First-principles data

LAK on r2SCAN geometries run on a-InGaZnO4 (cooling rate 3 K/ps), O atom (neighbours Ga at 1.82 Å (which has 4 O), Ga at 1.85 Å (3 O), Zn at 2.03 Å (5 O); 3.08 Å from the defect) at an O vacancy (charge +1; the missing O was bonded to 1 In, 1 Ga and 1 Zn; nearest metals Ga at 1.9 Å, In at 2.1 Å, Zn at 2.2 Å, Ga at 3.6 Å and Ga at 3.7 Å) (remark: not checked against measurements; a learned potential made the glass; this form is never the stable one in HSE06) finished: isotropic hyperfine interaction constant of the ¹⁷O nucleus = -48.8 MHz, oxygen-17 principal hyperfine parameter A of smallest magnitude = -39.1 MHz, ¹⁷O HFC tensor principal value of intermediate magnitude = -39.3 MHz, largest-magnitude principal value of the ¹⁷O hyperfine tensor = -68.1 MHz
LAK on r2SCAN geometries run on amorphous In-Ga-O with In:Ga = 3:1, O atom (neighbours In at 2.11 Å (which has 5 O), In at 2.17 Å (5 O), In at 2.28 Å (5 O), In at 2.33 Å (5 O); 2.75 Å from the defect) at an O vacancy (charge +1; the missing O was bonded to 4 In; nearest metals In at 2.0 Å, In at 2.2 Å, In at 2.3 Å, In at 3.0 Å and Ga at 3.2 Å) (remark: not checked against measurements; a learned potential made the glass; it may ionize in a larger cell; this form is never the stable one in HSE06) finished: isotropic hyperfine interaction constant of the ¹⁷O nucleus = -71.2 MHz, oxygen-17 principal hyperfine parameter A of smallest magnitude = -62.0 MHz, ¹⁷O HFC tensor principal value of intermediate magnitude = -62.2 MHz, largest-magnitude principal value of the ¹⁷O hyperfine tensor = -89.4 MHz
HSE06 on r2SCAN geometries run on a-InGaZnO (In:Ga:Zn = 1:3:6), O atom (neighbours Zn at 1.94 Å (which has 4 O), Zn at 1.97 Å (5 O), Zn at 2.02 Å (4 O), In at 2.13 Å (4 O); 3.2 Å from the defect) at an O vacancy (charge +1; the missing O was bonded to 1 In, 1 Ga and 1 Zn; nearest metals In at 2.1 Å, Ga at 2.2 Å, Zn at 2.4 Å, Zn at 3.2 Å and Ga at 3.2 Å) (remark: not checked against measurements; a learned potential made the glass; it may ionize in a larger cell; this form is never the stable one in HSE06) finished: isotropic hyperfine interaction constant of the ¹⁷O nucleus = -53.1 MHz, oxygen-17 principal hyperfine parameter A of smallest magnitude = -45.7 MHz, ¹⁷O HFC tensor principal value of intermediate magnitude = -45.9 MHz, largest-magnitude principal value of the ¹⁷O hyperfine tensor = -67.8 MHz
HSE06 on r2SCAN geometries run on amorphous Ga-Zn oxide (Ga:Zn = 1:1), O atom (neighbours Ga at 1.80 Å (which has 3 O), Zn at 1.87 Å (4 O), Zn at 1.94 Å (4 O); 1.63 Å from the defect) at an O vacancy (charge +1; the missing O was bonded to 1 Ga and 2 Zn; nearest metals Ga at 1.5 Å, Zn at 2.1 Å, Zn at 2.2 Å, Ga at 2.9 Å and Ga at 3.2 Å) (remark: not checked against measurements; a learned potential made the glass; this form is never the stable one in HSE06) finished: isotropic hyperfine interaction constant of the ¹⁷O nucleus = -58.5 MHz, oxygen-17 principal hyperfine parameter A of smallest magnitude = -45.8 MHz, ¹⁷O HFC tensor principal value of intermediate magnitude = -46.4 MHz, largest-magnitude principal value of the ¹⁷O hyperfine tensor = -83.5 MHz
LAK on r2SCAN geometries run on amorphous Ga-Zn oxide (Ga:Zn = 1:5), O atom (neighbours Ga at 1.85 Å (which has 3 O), Zn at 1.96 Å (4 O), Zn at 2.02 Å (4 O); 2.94 Å from the defect) at an O vacancy (charge +1; the missing O was bonded to 1 Ga and 2 Zn; nearest metals Ga at 1.7 Å, Zn at 1.9 Å, Zn at 2.3 Å, Zn at 3.3 Å and Zn at 3.6 Å) (remark: not checked against measurements; a learned potential made the glass; the structure isn't a minimum in HSE06; this form is never the stable one in HSE06) finished: isotropic hyperfine interaction constant of the ¹⁷O nucleus = -37.2 MHz, oxygen-17 principal hyperfine parameter A of smallest magnitude = -27.3 MHz, ¹⁷O HFC tensor principal value of intermediate magnitude = -27.8 MHz, largest-magnitude principal value of the ¹⁷O hyperfine tensor = -56.6 MHz
LAK on r2SCAN geometries run on amorphous Ga-Zn-O with Ga:Zn = 5:1, O atom (neighbours Ga at 1.81 Å (which has 4 O), Ga at 1.84 Å (4 O), Ga at 2.12 Å (5 O); H at 2.09 Å; 2.09 Å from the defect) at interstitial H (charge 0; as H on metal; nearest metals Ga at 2.0 Å, Ga at 2.1 Å, Ga at 2.3 Å, Ga at 2.5 Å and Ga at 3.0 Å) (remark: a learned potential made the glass; this form is never the stable one in HSE06) finished: isotropic hyperfine interaction constant of the ¹⁷O nucleus = -55.0 MHz, oxygen-17 principal hyperfine parameter A of smallest magnitude = -28.0 MHz, ¹⁷O HFC tensor principal value of intermediate magnitude = -29.0 MHz, largest-magnitude principal value of the ¹⁷O hyperfine tensor = -109 MHz
r2SCAN run on amorphous Ga-Zn-O with Ga:Zn = 2:1, O atom (neighbours Ga at 1.86 Å (which has 4 O), Zn at 1.97 Å (4 O), Zn at 2.09 Å (5 O); H at 2.10 Å; 2.09 Å from the defect) at an O vacancy holding two H (charge +1; as two H on metals; the missing O was bonded to 2 Ga and 2 Zn; nearest metals Ga at 2.2 Å, Zn at 2.4 Å, Ga at 2.4 Å, Zn at 2.6 Å and Ga at 3.6 Å) (remark: a learned potential made the glass; this form is never the stable one in HSE06) finished: isotropic hyperfine interaction constant of the ¹⁷O nucleus = -48.0 MHz, oxygen-17 principal hyperfine parameter A of smallest magnitude = -18.0 MHz, ¹⁷O HFC tensor principal value of intermediate magnitude = -19.0 MHz, largest-magnitude principal value of the ¹⁷O hyperfine tensor = -106 MHz
HSE06 on r2SCAN geometries run on a-InGaZnO (In:Ga:Zn = 3:1:2), O atom (neighbours Ga at 1.85 Å (which has 3 O), In at 2.17 Å (6 O), In at 2.22 Å (6 O); 3.18 Å from the defect) at an O vacancy (charge +1; the missing O was bonded to 2 In, 1 Ga and 1 Zn; nearest metals Ga at 1.8 Å, In at 2.2 Å, In at 2.6 Å, Zn at 2.7 Å and Ga at 3.7 Å) (remark: not checked against measurements; a learned potential made the glass; it may ionize in a larger cell; this form is never the stable one in HSE06) finished: isotropic hyperfine interaction constant of the ¹⁷O nucleus = -47.6 MHz, oxygen-17 principal hyperfine parameter A of smallest magnitude = -36.8 MHz, ¹⁷O HFC tensor principal value of intermediate magnitude = -37.5 MHz, largest-magnitude principal value of the ¹⁷O hyperfine tensor = -68.6 MHz